rhombohedral ordered ScTe0.5S0.5 (R3m) by GGA-PBEsol → single-crystal elastic constant C33 170.1 GPa, single-crystal elastic constant C44 71.50 GPa, Poisson's ratio ν_H in the Hill approximation 0.235, polycrystalline longitudinal elastic wave velocity v_l 5.710 km/s, polycrystalline transverse sound velocity 3.361 km/s, Debye characteristic temperature from elastic data 406.7 K
rhombohedral Pt3Si2 (R-3m) by GGA-PBEsol → single-crystal elastic constant C33 289.6 GPa, single-crystal elastic constant C44 32.76 GPa, Poisson's ratio ν_H in the Hill approximation 0.406, polycrystalline longitudinal elastic wave velocity v_l 4.290 km/s, polycrystalline transverse sound velocity 1.710 km/s, Debye characteristic temperature from elastic data 228.7 K
tetragonal NaLiSO4 (I-4) by GGA-PBEsol → single-crystal elastic constant C33 46.01 GPa, single-crystal elastic constant C44 14.47 GPa, Poisson's ratio ν_H in the Hill approximation 0.342, polycrystalline longitudinal elastic wave velocity v_l 5.012 km/s, polycrystalline transverse sound velocity 2.456 km/s, Debye characteristic temperature from elastic data 343.7 K
tetragonal AlLaCu (P4/nmm) by GGA-PBEsol → single-crystal elastic constant C33 79.05 GPa, single-crystal elastic constant C44 7.43 GPa, direction-averaged Drude plasma frequency 4.219 eV, in-plane Drude plasma frequency 4.666 eV, intraband plasma frequency ω_p (E ∥ c) 3.142 eV, mean ρ_0 × λ over crystal directions 13.25 10⁻¹⁶ Ω m²
tetragonal SrAu2Te2 (I4/mmm) by GGA-PBEsol → single-crystal elastic constant C33 98.17 GPa, single-crystal elastic constant C44 8.27 GPa, Poisson's ratio ν_H in the Hill approximation 0.385, polycrystalline longitudinal elastic wave velocity v_l 2.872 km/s, polycrystalline transverse sound velocity 1.241 km/s, Debye characteristic temperature from elastic data 141.2 K
rhombohedral K3Ag3Sb2 (R-3m) by GGA-PBEsol → single-crystal elastic constant C33 41.11 GPa, single-crystal elastic constant C44 11.90 GPa, polycrystalline longitudinal elastic wave velocity v_l 2.789 km/s
trigonal K6O2S (P-31m) by GGA-PBEsol → single-crystal elastic constant C33 21.07 GPa, single-crystal elastic constant C44 10.39 GPa, Poisson's ratio ν_H in the Hill approximation 0.312, polycrystalline longitudinal elastic wave velocity v_l 3.897 km/s, polycrystalline transverse sound velocity 2.037 km/s, Debye characteristic temperature from elastic data 218.5 K
hexagonal BaPdP (P63/mmc) by GGA-PBEsol → single-crystal elastic constant C33 108.4 GPa, single-crystal elastic constant C44 29.17 GPa, direction-averaged Drude plasma frequency 4.501 eV, in-plane Drude plasma frequency 5.420 eV, intraband plasma frequency ω_p (E ∥ c) 1.426 eV, mean ρ_0 × λ over crystal directions 15.63 10⁻¹⁶ Ω m²